When Co3ZnSi5 (P3m1) is calculated with AM05, the electronic DOS in a window of about ±0.4 eV centered on the Fermi energy is 0.489 states/eV per atom.

We ran GGA-PBE on the (100) face of Pb3STe2 (I4/mmm, No. 139) (film thickness 4.5 Å) and found that its ionization potential (IP) is 4.70 eV.

When Zn3Ti2Ge3 (C2/m) is calculated with PET-OMat-S (machine-learned potential), the formation energy per atom is -0.22 eV/atom.

When neutral v(Na) (site 2 of 3) in ReNa5O6 (C2/m, No. 12) (supercell size: 36 atoms) is calculated with GGA-PBE, the net spin magnetisation per cell is 1 μB and the maximum site-projected spin moment is 0.336 μB.

When the (100) surface of WMoN2 (Pnnm) (7.4 Å film) is calculated with GGA-PBE, the work function is 4.55 eV.

We ran PBE+D3(BJ) on Zr3S4Se2 (C2/m, No. 12) (remark: doubtful) and found that its electron band mass is 0.52 m_e.

We ran rev-vdW-DF2 on a nanosheet of TiNiCdTe4 (R3m, No. 160) (2-layer-thick film) and found that its electronic DOS in a window of about ±0.2 eV centered on the Fermi energy is 0.780 states/eV per atom.

When Al2InP3 (I-4m2, No. 119) is calculated with PET-OMAD-S (machine-learned potential), the mean atomic volume is 22.0 Å³ per atom.

When Mn2STe (R3m, No. 160) is calculated with GGA-PBE, the mean atomic volume is 26.5 Å³ per atom.

We ran r²SCAN+D3(BJ) on Mo(W) (site 2 of 2) in ReW2NbS8 (Pmm2, No. 25) (1 out of 4) and found that its electronic DOS in a window of about ±0.4 eV centered on the Fermi energy is 0.324 states/eV per atom.

We ran GGA-PBEsol on neutral v(Sn) in SnSi7 (P3m1, No. 156) (32-atom host supercell, Si-rich regime) and found that its E_f is 2.55 eV.

We ran GGA-PBEsol on the (10-10) face of cobalt monoaluminide (R-3m, No. 166) (film thickness 3.9 Å) and found that its work function is 4.36 eV.

We ran GGA-PBEsol on Sn substituting for Zr in Zr3N2 (R-3c) (8.33% Sn) and found that its electronic DOS in a window of about ±0.4 eV centered on the Fermi energy is 0.463 states/eV per atom.

When Pt2Pd2Se6TeS (P1) is calculated with r²SCAN (remark: doubtful: it includes the strain energy of another functional's geometry), the formation energy per atom is -0.31 eV/atom.

When a nanosheet of tantalum disulphide (R-3m, No. 166) (4-layer-thick film) is calculated with RPBE, the electronic DOS in a window of about ±0.2 eV centered on the Fermi energy is 0.479 states/eV per atom.

When WCu2P2Cl2 (Fmm2, No. 42) is calculated with PBE0, the calculated Eg is 1.65 eV.

When CdPbSSe (R3m, No. 160) is calculated with HSE06@PBE, the calculated largest spacing between adjacent energy levels near the Fermi level is 1.208 eV and the calculated HOMO-LUMO gap is 1.208 eV.

We ran GGA-PBEsol on the (010) surface of MoPt2-type VPt2 (Immm) (3.8 Å film) (remark: doubtful: it includes the strain energy of another functional's geometry) and found that its γ_surf is 2.95 J m⁻².

We ran EAM (force field) on the (010) surface of NiCu3 (C2/m) (5.0 Å film) and found that its γ_surf is 2.46 J m⁻².

We ran GGA-PBE on the (10-10) surface of FeBC (P63mc) (7.1 Å film) (remark: doubtful: the cells may differ in a second way, such as a distortion that only some of them made, so their differences needn't come from the stated change) and found that its average nearest-neighbor distance is 1.744 angstrom, its separation of the film's two opposite outermost atomic planes is 6.202 angstrom and its closest atom–atom distance is 1.506 angstrom.

When Si2GeC (P63mc, No. 186) is calculated with GGA-PBE, the formation energy per atom is 0.36 eV/atom.

We ran GGA-PBEsol on the (11-20) face of Ta2CS (R-3m, No. 166) (film thickness 8.1 Å) and found that its γ_surf is 2.33 J m⁻².

When Y2Hf2ZrTi3 (Fmm2) is calculated with PW91 (remark: doubtful: it includes the strain energy of another functional's geometry), the mixing energy relative to YHfZr2 and YHfTi2 in the Pmm2 structure is -13.51 meV/atom.

We ran GGA-PBEsol on the (001) surface of bcc Fe (Im-3m) (8.5 Å film) and found that its electronic DOS in a window of about ±0.2 eV centered on the Fermi energy is 1.165 states/eV per atom, its spin polarisation near the Fermi level is -43.07 % and its maximum site-projected spin moment is 2.959 μB.